Calculated properties

r²SCAN predicts that Ba3Ga4O9 (P-1, No. 2) has a calculated E_g of 3.62 eV.

HSE06 predicts that Na3GeTe3 (P2_1/c, No. 14) has a calculated E_g of 2.06 eV.